Calculated properties

compound & space group & theory & result \\
\hline
BaPtZn4 & Pmma & DFT-r2SCAN & unscreened Drude ħω_p 4.32 eV; minimum unscreened ħω_p over polarizations 2.71 eV; energy of the lowest plasmon mode 10.46 eV; plasmonic quality factor −ε$_{1}$/ε$_{2}$ at 633 nm 0.79; solar absorptance of an opaque sample 34 %; T$_{lum}$ (film thickness 10 nm) 37 % \\
ZrZn2Sn & P4/mmm & DFT-r2SCAN & unscreened Drude ħω_p 5.54 eV; minimum unscreened ħω_p over polarizations 5.45 eV; energy of the lowest plasmon mode 15.07 eV; solar absorptance of an opaque sample 45 %; T$_{lum}$ (film thickness 10 nm) 18 %; bandwidth of hyperbolic dispersion 0.00 eV \\
C14 Ti$_{2}$Ni$_{3}$Si & - & DFT-r2SCAN & unscreened Drude ħω_p 3.29 eV; minimum unscreened ħω_p over polarizations 2.71 eV; energy of the lowest plasmon mode 18.25 eV; solar absorptance of an opaque sample 39 %; T$_{lum}$ (film thickness 10 nm) 18 %; bandwidth of hyperbolic dispersion 0.00 eV \\
Cu$_{4}$AuZn & #191 & DFT-r2SCAN & unscreened Drude ħω_p 8.09 eV; energy of the lowest plasmon mode 12.71 eV; plasmonic quality factor −ε$_{1}$/ε$_{2}$ at 633 nm 1.8; solar absorptance of an opaque sample 21 %; T$_{lum}$ (film thickness 10 nm) 43 %; bandwidth of hyperbolic dispersion 0.00 eV \\
ZrPt$_{6}$In & #123 & DFT-r2SCAN & unscreened Drude ħω_p 3.67 eV; minimum unscreened ħω_p over polarizations 3.59 eV; energy of the lowest plasmon mode 20.59 eV; solar absorptance of an opaque sample 42 %; T$_{lum}$ (film thickness 10 nm) 14 %; bandwidth of hyperbolic dispersion 0.00 eV \\
Hf$_{2}$AuAl & #38 & DFT-r2SCAN & unscreened Drude ħω_p 4.19 eV; minimum unscreened ħω_p over polarizations 2.84 eV; energy of the lowest plasmon mode 15.15 eV; plasmonic quality factor −ε$_{1}$/ε$_{2}$ at 633 nm 0.01; solar absorptance of an opaque sample 46 %; T$_{lum}$ (film thickness 10 nm) 35 % \\
Mg$_{2}$Rh$_{5}$AlB$_{2}$ & #127 & DFT-r2SCAN & unscreened Drude ħω_p 4.27 eV; minimum unscreened ħω_p over polarizations 3.38 eV; solar absorptance of an opaque sample 43 %; T$_{lum}$ (film thickness 10 nm) 31 %; average interband ε₂ between 800 and 2500 nm 32 \\
Ti$_{2}$Mn$_{2}$Sn & #65 & DFT-r2SCAN & unscreened Drude ħω_p 3.98 eV; minimum unscreened ħω_p over polarizations 3.06 eV; energy of the lowest plasmon mode 14.96 eV; solar absorptance of an opaque sample 43 %; T$_{lum}$ (film thickness 10 nm) 24 %; bandwidth of hyperbolic dispersion 0.00 eV \\
YFeNiP2 & I-4m2 & DFT-r2SCAN & unscreened Drude ħω_p 4.16 eV; minimum unscreened ħω_p over polarizations 3.91 eV; energy of the lowest plasmon mode 18.58 eV; solar absorptance of an opaque sample 49 %; T$_{lum}$ (film thickness 10 nm) 30 %; bandwidth of hyperbolic dispersion 0.00 eV \\
Sc$_{6}$AlTe$_{2}$ & #189 & DFT-r2SCAN & unscreened Drude ħω_p 1.87 eV; minimum unscreened ħω_p over polarizations 1.37 eV; energy of the lowest plasmon mode 15.22 eV; plasmonic quality factor −ε$_{1}$/ε$_{2}$ at 633 nm 0.09; solar absorptance of an opaque sample 51 %; T$_{lum}$ (film thickness 10 nm) 35 % \\
Mg$_{3}$Cu$_{2}$AgIn$_{3}$ & #189 & DFT-r2SCAN & unscreened Drude ħω_p 6.52 eV; minimum unscreened ħω_p over polarizations 6.03 eV; energy of the lowest plasmon mode 10.89 eV; plasmonic quality factor −ε$_{1}$/ε$_{2}$ at 633 nm 0.69; solar absorptance of an opaque sample 20 %; T$_{lum}$ (film thickness 10 nm) 14 % \\
Co2Ga2Sn & P-3m1 & DFT-r2SCAN & unscreened Drude ħω_p 3.37 eV; energy of the lowest plasmon mode 15.97 eV; solar absorptance of an opaque sample 50 %; T$_{lum}$ (film thickness 10 nm) 32 %; average interband ε₂ between 800 and 2500 nm 28 \\